Simulation summary

outward F diffusion at Si-terminated C54 TiSi2(111), axes a < b < c, the most weakly bound atom of an adsorbed layer of 4.4 F atoms/nm² (3 per cell), with the others left on the surface, from its most stable site 2.15 to 4.3 Å deep to that up to 2.15 Å deep; rev-vdW-DF2 (remark: not checked against measurements; the clean surface is partly reconstructed; a lower route may have been missed); zero-point-exclusive overall barrier height: 0.29 eV; zero-point vibrational energy (ZPVE) correction to the barrier height: -0.02 eV; pre-exponential factor at 300 °C: 5.5e+12 s⁻¹
Cl-covered Si(001)-2×1, with one P atom just under the site, reaction SiH4(g) + Cl* → H* + SiH3Cl(g) (exchange with a surface group; the two bonds swap partners) at a surface Si atom, 2.36 nm² cell; HSE06-D3(BJ)//r²SCAN+rVV10 (remark: not checked against measurements; includes a rearrangement after desorption; its electronic state is in doubt); overall energy barrier including desorption (largest rise from any state to a later one): 1.56 eV